Computed values

Rh5 Sb3 Y2 (Cmc21) | r2SCAN meta-GGA | volume 19.1 Å³/atom